formula	symmetry	system	theory	remark	result	experiment
monoclinic Fe8Ga2Ge	C2/m	(112) slab	r2SCAN meta-GGA	-	work function Φ 4.66 eV	-
MgPd2Sn2	P-3m1	-	r2SCAN meta-GGA	-	ΔEf -0.54 eV atom⁻¹	-
orthorhombic Cu2GeS2Se2Zn	Pmn21	(120) slab	r2SCAN meta-GGA	-	surface energy per unit area 0.28 J/m^2	-
orthorhombic AgO5SbSi	Pnna	-	r2SCAN0	-	net magnetic moment μ 0.00 Bohr magnetons per atom	-
hexagonal Cd2Na	P6/mmm	(10-11) slab	r2SCAN+rVV10	-	work function Φ 3.31 eV	-
rhombohedral S4Sn3Sr	R-3m	-	the Bethe-Salpeter equation for an X-ray absorption spectrum (on r2SCAN's bands)	at one of S's 2 sites	Bethe–Salpeter S 1s photoabsorption cross section at the lowest-energy peak 0.42 Mb	-
tetragonal Bi2La4Sn	I-42d	-	r2SCAN+rVV10	-	hyperbolic bandwidth 0.00 eV; chroma √(a*² + b*²) 5; L* value 68.4; a* (CIE 1976 L*a*b*) -3; colour coordinate b* -4; minimum plasma energy over polarizations 1.40 eV	-
tetragonal GeIn2S	I-42d	-	Boltzmann equation in r2SCAN+rVV10	-	off-diagonal share of the lattice thermal conductivity at 300 K from r2SCAN Boltzmann transport 1.00 %; ratio of maximum to minimum directional lattice thermal conductivity at 300 K from the Boltzmann transport equation with the r2SCAN functional 1.08; smallest eigenvalue of the κL tensor at 300 K (r2SCAN-BTE) 7.99 W/mK; r2SCAN BTE mode-averaged phonon linewidth normalized by frequency at 300 K 0.90 %; orientation-averaged phonon thermal conductivity at 300 K from r²SCAN Boltzmann transport calculations 8.41 W/mK	-
tetragonal Al2GeNi5	I4/mmm	-	r2SCAN meta-GGA	-	net magnetic moment μ 0.00 Bohr magnetons per atom	-
tetragonal NiO2Rb2	I4/mmm	-	r2SCAN+U	-	theoretical VBM–CBM gap 2.68 eV	-
Zr3AlC4	Pm-3m	(211) surface	r2SCAN meta-GGA	-	surface energy per unit area 1.75 J/m^2	-
FeB-type manganese monoboride	-	-	phonons alone in PBEsol, with the spins held in order, at 300 K	-	phonon-limited electron mean free path at 300 K 5.9 nm; phonon-limited electrical resistivity at 300 K 24.83 μΩ·cm	resistivity 57 μΩ cm (293 K)
tetragonal ordered Cd0.8Zn0.2Te	I-4	-	r2SCAN+rVV10	-	ρ 5.77 g/cm3; E_hull (compound itself excluded from the hull) 3 meV per atom; cohesive energy 2.47 eV atom⁻¹	-
orthorhombic Ba2Bi4In3	Cmce	-	r2SCAN+rVV10	-	ΔEf -0.56 eV atom⁻¹	-
Fe4Ni3	I4/mmm	-	r2SCAN meta-GGA	-	incompressibility 188 GPa	-
orthorhombic Au2BaP4	Fddd	-	perturbation theory (r2SCAN)	-	electronic relative permittivity εel provided to AMSET 11.3	-
cubic Al4Li4NiSi4	P-43m	-	HSE06 hybrid DFT	-	theoretical VBM–CBM gap 0.00 eV	-
monoclinic NSc6Zr2	C2/c	(010) slab	r2SCAN meta-GGA	-	surface energy per unit area 1.23 J/m^2	-
tetragonal Ba4Bi5Sn2	I4/mmm	-	r2SCAN+rVV10	-	net magnetic moment μ 0.00 Bohr magnetons per atom	-
orthorhombic calcium chromite	Pnma	-	r2SCAN meta-GGA	-	theoretical VBM–CBM gap 2.77 eV	-
tetragonal AgGaS3Zn	I-42d	temperature: 300	Boltzmann equation in r2SCAN	-	r2SCAN BTE mode-averaged phonon linewidth normalized by frequency at 300 K 2.08 %; off-diagonal share of the lattice thermal conductivity at 300 K from r2SCAN Boltzmann transport 9.60 %	-
wurtsalt N2ZnZr	-	-	r2SCAN, for one domain at 0 K	-	abs(d33) 1.6 pC/N	-
zinc-blende GaP	F-43m	-	HSE06 hybrid DFT	-	lattice thermal conductivity along the a axis at 300 K from the Boltzmann transport equation with HSE06 106.38 W/mK; lattice thermal conductivity along the b axis at 300 K from the Boltzmann transport equation with HSE06 106.38 W/mK; c-axis κl at T = 300 K obtained by solving the BTE at the HSE06 level 106.38 W/mK; phonon MFP at 50% of cumulative κL at 300 K from the HSE06 Boltzmann transport equation 798.1 nm; average isotopically pure lattice thermal conductivity at 300 K (BTE, HSE06) 118.26 W/mK; τ_4ph⁻¹/τ_tot⁻¹ for heat-carrying phonons at T = 300 K (HSE06, Boltzmann equation) 15.4 %	thermal conductivity 110 W/(m K) (zincblende, 298 K), thermal conductivity 75.2 W/(m K) (cubic, 298 K)
rhombohedral bismuth arsenide	R3m	-	r2SCAN+D4	-	incompressibility 44 GPa	-